Simulation summary

ZrO2(-111) (monoclinic, fluorinated surface, 18.0 F/nm²), reaction Zr(acac)3* + F* + Sn(acac)2(g) → Zr(acac)4* + SnF(acac)(g) at a top Zr atom (originally bonded to already come out onto the surface, 6.4 Å from its site, and has 6 F), 1.33 nm² cell of a rebuilt version of the surface by rev-vdW-DF2//r²SCAN+rVV10 (remark: not checked against measurements; a state may be metastable; crowded by its periodic images; includes a rearrangement of the surface; the surface has many rebuilt forms, and lower ones may exist; the surface is metastable, as it has a lower form) → reaction energy ΔE for taking up the ligand 0.46 eV